{"compound": "InSb (indium antimonide)", "space_group": "F-43m, no. 216", "system": "in shear on (111) along [-1-12], other stresses relaxed", "method": "r²SCAN", "shortest In–Sb bond length at peak stress among bonds present in the unstrained crystal [Å]": 2.8, "largest separation of initially neighbouring indium and antimony atoms at the highest stress reached [Å]": 2.96}